| formula | symmetry | functional | result |
|---|---|---|---|
| cubic manganese vanadium selenide (MnV4Se8) | F-43m | r²SCAN | volume 21.2 Å3/atom |
| orthorhombic LiH6I | Immm | HSE | computed energy gap 5.84 eV |
| Pd2Cu5Au5 | C2/m | r²SCAN | DOS at the Fermi level (SOC included) 0.27 per eV per atom |
| orthorhombic intermetallic LaZn5Ga7 | Imm2 | r²SCAN | imaginary part of the interband dielectric function at 0.5 eV 203; imaginary part of the interband dielectric function at 0.75 eV 114; imaginary part of the interband dielectric function at 1 eV 83; imaginary part of the interband dielectric function at 1.25 eV 70; imaginary part of the interband dielectric function at 1.5 eV 47; imaginary part of the interband dielectric function at 2 eV 28 |
| V4AuGaN2 | P-6m2 | r²SCAN | N quadrupolar coupling magnitude 0.045 MHz; highest N NQR frequency 0.034 MHz |
| monoclinic K3Cd2SbO6 | C2/m | r2SCAN shifted to the HSE06 gap | threshold energy for direct absorption of 1 per micrometer 4.15 eV; computed onset–gap separation (E_onset − E_gap) 0.82 eV; threshold energy for direct absorption of 10 per micrometer 4.70 eV; α_dir(589 nm) 0.00 per μm; η_max of an ideal 0.5 μm thick solar cell (direct transitions only) 0.3 % |
| alpha-indium iodate | - | r²SCAN | average Bader volume per In atom 11.5 Å3; average Bader volume per I atom 17.4 Å3; average Bader volume per O atom 16.4 Å3 |
| hexagonal lutetium manganese phosphide (Lu2Mn12P7) | P-6 | r²SCAN | volume 13.7 Å3/atom |
| SrBe2MnF8 | C2/m | r2SCAN+U | computed direct band gap 4.86 eV |
| tetragonal lanthanum iridium antimonide (LaIrSb) | I4_1md | r2SCAN+rVV10 | PDOS(E_F) of lanthanum 5d orbitals per eV per atom of La 0.30; PDOS(E_F) of lanthanum 4f orbitals per eV per atom of La 0.074; PDOS(E_F) of iridium 5d orbitals per eV per atom of Ir 0.48; PDOS(E_F) of antimony 5s orbitals per eV per atom of Sb 0.026; PDOS(E_F) of antimony 5p orbitals per eV per atom of Sb 0.35 |
| triclinic KCo(CO3)(PO4) | P-1 | r2SCAN+U | Co quadrupolar coupling magnitude 134 MHz; highest Co NQR frequency 27.4 MHz; V_zz(C) 2.53 ×10²¹ V/m²; carbon electric field gradient (EFG) asymmetry parameter 0.69; V_zz(P) -1.01 ×10²¹ V/m²; phosphorus electric field gradient (EFG) asymmetry parameter 0.85 |
| orthorhombic intermetallic Cu2Au3In | Cmmm | r²SCAN | imaginary part of the interband dielectric function at 0.5 eV 61; imaginary part of the interband dielectric function at 0.75 eV 16; imaginary part of the interband dielectric function at 1 eV 14; imaginary part of the interband dielectric function at 1.25 eV 8.2; imaginary part of the interband dielectric function at 1.5 eV 4.8; imaginary part of the interband dielectric function at 2 eV 7.0 |